At the r2SCAN meta-GGA level, a Zn atom (bonded to 4 O; 1.88 Å from the defect) at an O vacancy (charge +2; the missing O was bonded to 2 Ga and 1 Zn; nearest metals Zn at 1.9 Å, Ga at 2.1 Å, Ga at 2.7 Å, In at 3.6 Å and Ga at 3.8 Å) in InGaZnO4 with an amorphous structure (remark: not checked against measurements; a learned potential made the glass; includes a lasting rearrangement of the glass; without the cell's charged background, about 0.2 eV higher per unit of positive charge; with the core hole its sign may differ) shows an initial-state Zn 1s binding energy relative to the average for zinc in the defect-free film of -0.12 eV and a defect-induced initial-state shift in the Zn 1s binding energy of the same atom of -0.47 eV.